compound  space group  system  measured  theory  remark  result
cassiterite (SnO2)  -  -  formation enthalpy = -580 kJ/mol, or -2 eV/atom (rutile)  SCAN  -  formation energy from the elements -1.94 eV per atom
Sr2TeI2  P-3m1, No. 164  -1% equibiaxial strain in (0001)  -  r²SCAN+D3(BJ)  without LO-TO splitting  ω_max(Γ) 157 1/cm
Ta3W2Mo  P4/mmm, No. 123  -  -  HSE03  -  V/N 16.7 Å³ per atom
Y4As3N  Pm-3m, No. 221  -  -  PET-OMat-S (machine-learned potential)  -  G_VRH 55.37 GPa; E_Hill 134.5 GPa; highest Γ-point phonon frequency of the simulation cell 229.8 1/cm; Poisson's ratio (Hill) 0.214; speed of sound (longitudinal, polycrystalline) 5.269 km/s; aggregate shear-wave velocity V_S 3.178 km/s
RuAl5  I4/mcm, No. 140  -  -  SevenNet-l3i5 (machine-learned potential)  -  V/N 16.8 Å³ per atom
HgNi  Pm-3m, No. 221  (001) plane strained biaxially by -2.25%, remaining dimensions unchanged  -  HISS  -  lowest optical-branch frequency at the BZ center (negative for an imaginary mode) 204.5 1/cm
In4Co4BiSb3  P-43m, No. 215  +2% [110] uniaxial strain, lateral dimensions fixed  -  r2SCAN  -  N(E) within ~0.4 eV of E_F 0.769 states/eV per atom; E_strain 3.584 meV per atom; axial stress under uniaxial loading (tensile positive) 2.820 GPa
Cs3Ag2AuCl6  C2/m, No. 12  -  -  rev-vdW-DF2  -  V/N 49.0 Å³ per atom
PdAuIn2  P-3m1, No. 164  +1.5% equibiaxial strain in (0001)  -  PBEsol  -  calculated E_gap 0.00 eV
CaGeF4  Amm2, No. 38  -  -  PBEsol  -  CBM effective mass 0.57 m_e
K2TiBr4Cl2  I4/mmm  -  -  mTASK  doubtful  CBM effective mass 3.05 m_e
Hf2Al  P-62m, No. 189  lattice parameters set to Ti2Al values  -  r2SCAN  -  calculated E_gap 0.00 eV
Ti2FeCoAl8  I4/mmm  -  -  PET-OMat-S (machine-learned potential)  -  elastic stiffness c44 115.8 GPa; Poisson's ratio (Hill) 0.269; speed of sound (longitudinal, polycrystalline) 7.081 km/s; aggregate shear-wave velocity V_S 3.982 km/s; Debye temperature from elastic wave velocities 541.2 K
InGaSTe2  Cc  -  -  r2SCAN  -  V/N 31.9 Å³ per atom
Sc2AlN3  C2/c, No. 15  -  -  TASK  -  calculated E_gap 1.35 eV
CdZn2S3  I-4m2, No. 119  +3% equibiaxial strain in (001)  -  Stillinger-Weber (force field)  -  E_strain 14.54 meV per atom; average in-plane stress (tensile positive) 3.558 GPa